Computed values

formula, case, functional, remark, "maximum deposition temperature within the ALD window, scanned from 50 to 400 °C [°C]"
thermal atomic layer deposition of iridium from Ir(cod)Cp and H2 on the Ir(211) surface, "doses: 10 Pa for 2 s then 100 Pa for 10 s, with 5 s purges, cod: 1,5-cyclooctadiene", a mean-field microkinetic model on optB88-vdW//rev-vdW-DF2 (worse than guessing on published processes), "this model missed its lab check; every site acts as a step edge in the model; the model has no sink for the precursor's carbon, so any that stays limits growth; no sign that the precursor is stable", 400
Rh thermal ALD process Rh(CH2CHCH2)(CO)2/O2/CH3OH on Rh(111), "doses: 10 Pa for 2 s then 100 Pa for 10 s then 100 Pa for 10 s, with 5 s purges", a mean-field microkinetic model on rev-vdW-DF2 (worse than guessing on published processes), "this model missed its lab check; the model has no sink for the precursor's carbon, so any that stays limits growth; no sign that the precursor is stable; rests on which adsorbates are assumed to crowd each other; the precursor may go on decomposing, so the real window may end far lower; the film may be impure", 250
"two-step (AB) thermal ALD of Mo on single-crystal Mo(110), A = MoOCl3, B = H2", "doses: 10 Pa for 2 s then 100 Pa for 10 s, with 5 s purges", a mean-field microkinetic model on optB88-vdW//rev-vdW-DF2 (worse than guessing on published processes), "this model missed its lab check; saturation is unsure, as dense layers rebuild the surface; near this end, growth that counts as self-limited may still rise with the dose", 400
"thermal ALD of Ru on Ru(0001) from RuCp2, then H2O", "doses: 10 Pa for 2 s then 100 Pa for 10 s, with 5 s purges", a mean-field microkinetic model on rev-vdW-DF2 (worse than guessing on published processes), "this model missed its lab check; the model has no sink for the precursor's carbon, so any that stays limits growth; no sign that the precursor is stable; rests on which adsorbates are assumed to crowd each other; the precursor may go on decomposing, so the real window may end far lower; the film may be impure; near this end, the cycles swing, perhaps falsely, and their mean is taken", 350